Computed values

Crystal; System; Method; Shortest bond length from Ru to the ligand's amine N [Å]; Longest bond length from Ru to the ligand's amine N [Å]; Shortest bond length from Ru to water [Å]; Longest bond length from Ru to water [Å]
aqueous [Ru(C3H10N2)(H2O)4]³⁺; "octahedral, doublet, ligand bound by 2 amine N; ligand, in any protonation state: 1,3-diaminopropane"; B3LYP-D4/C-PCM with no outer waters; 2.067; 2.073; 2.029; 2.136